1. zinc blende AlN doped with 16.7% B on the cation sites, zero pressure, one Al40B8N48 SQS: HSE06 on r2SCAN+rVV10 geometries (remark: not checked against measurements) valence band offset relative to the wurtzite phase (anion-aligned) -0.15 eV, ΔEc relative to wurtzite (anion-aligned) -1.52 eV
2. rs-GaN with 4.17 cation% Mg and 2.08 cation% Nb, zero pressure, one Ga45Mg2NbN48 SQS: HSE06 on r2SCAN+rVV10 geometries (remark: not checked against measurements) valence band offset relative to the wurtzite phase (anion-aligned) 0.12 eV, ΔEc relative to wurtzite (anion-aligned) -1.16 eV